Computed values

MgBeHg2S4 [I-42m] by GLLB-SC => effective mass of electrons 0.20 m_e
CrB-type yttrium monosilicide, uniaxial strain ∥ [010]: -3% by MS2 => near-Fermi-level density of states (DOS, window half-width ≈ 0.2 eV) 0.497 states/eV per atom, Fermi velocity averaged over the Fermi surface 4.587 10⁵ m/s
Ti2AlSn [I-4m2] by optPBE-vdW => formation enthalpy -0.33 eV/atom
monoclinic Li2CaThTe4 [P2/m, No. 10] by PBEsol => effective mass of electrons 0.47 m_e
tetragonal FePtPdNi5 [P4/mmm, No. 123] by PBEsol => magnetic moment per atom 0.82 μB/atom
tetragonal PbGe9 [I-4m2, No. 119] by r2SCAN => mass per unit volume 5.836 g cm⁻³, mean nearest-neighbour (NN) spacing 2.496 Å, a-axis lattice constant 4.096 Å, lattice parameter c 29.20 Å, Pb-site bond length averaged over the 4 nearest neighbours 2.667 Å
rhombohedral Sr2FeAuO6 [R-3, No. 148] by PBEsol (remark: not the ground state) => a-axis lattice constant 5.601 Å, lattice parameter c 13.27 Å, mass per unit volume 7.243 g cm⁻³, mean nearest-neighbour (NN) spacing 2.028 Å
beta-Ga2O3 [C2/m], +1.5% biaxial strain in the (010) plane by DD-r2SCANH => computed minimum vertical band gap 5.320 eV [experimental value: unstrained Ga2O3 (β, C2/m): smallest direct gap = 4.9 eV (ARPES)]
orthorhombic Cu2CdGeS2Se2 [Fmm2, No. 42] by HSE06 => average volume per atom 21.7 Å³ per atom
c-boron monoarsenide, +2% biaxial strain in (110), no Poisson relaxation by GFN1-xTB (tight binding) => computed minimum vertical band gap 3.110 eV [experimental value: unstrained BAs (F-43m): smallest direct gap = 4.12 eV (298 K, ellipsometry)]
trigonal TaNbMo2C2 [P3m1, No. 156] by PBEsol => frequency of the lowest Γ-point optical mode (negative values denote imaginary frequencies) 82.52 cm-1, basal-plane ρe-ph at 300 K 13.15 μΩ·cm, 300 K lattice-scattering resistivity along c 10.78 μΩ·cm, electron-phonon coupling strength λ 0.317, electron mean free path at 300 K 9.779 nm
trigonal ReWS3Se [P3m1, No. 156] by LDA => average volume per atom 17.5 Å³ per atom
tetragonal V2Ni3 [I4/mmm, No. 139], keeping the V2Pd3 lattice by HSE06 => frequency of the lowest Γ-point optical mode (negative values denote imaginary frequencies) 69.09 cm-1
rhombohedral barium bismuth oxide [R-3, No. 148], under biaxial strain of +2.25% in the (11-20) plane by HSE03 (remark: doubtful: the cells may differ in a second way, such as a distortion that only some of them made, so their differences needn't come from the stated change) => computed VBM–CBM gap 0.59 eV
rhombohedral BaPt3 [R-3m, No. 166], uniaxial strain ∥ [11-20]: -4.5% by PBEsol (remark: without LO-TO splitting) => highest phonon wavenumber at q = 0 (without LO–TO splitting) 206 cm-1
Sc2InGaN4 [C2/m] by GW (G0W0 from r2SCAN) => computed VBM–CBM gap 2.92 eV
rhombohedral ZnHgPb2O6 [R3, No. 146] by AM05 => average volume per atom 13.4 Å³ per atom
cubic FrCsAgGaCl6 [F-43m, No. 216] by PBEsol+SOC (remark: doubtful) => reciprocal of the direction-averaged inverse hole effective mass 0.672 m_e
monoclinic CsO2Cl [C2/c, No. 15] by GAM (remark: doubtful: it includes the strain energy of another functional's geometry) => formation enthalpy -0.60 eV/atom
tetragonal Hf4Ge4Se3S [I4mm, No. 107] by PBEsol => K0 125 GPa
D022-Mn3Ga [I4/mmm], -1% uniaxial strain along [001] by r2SCAN => mean transverse strain ε_trans 0.297 %
SnGe5 [P3m1], at 3 GPa by SevenNet-l3i5 (machine-learned potential) => frequency of the lowest Γ-point optical mode (negative values denote imaginary frequencies) 43.70 cm-1
full-Heusler MnCo2Si, +1% biaxial strain in (001), no Poisson relaxation by r2SCAN => mean nearest-neighbour (NN) spacing 2.434 Å, minimum first-shell distance around Mn 2.434 Å, d_max from Mn to its first coordination shell 2.434 Å
tetragonal AgIn3P2Te2 [P-4m2, No. 115] by r2SCAN => a-axis lattice constant 4.325 Å, lattice parameter c 12.68 Å, mass per unit volume 5.388 g cm⁻³, mean nearest-neighbour (NN) spacing 2.656 Å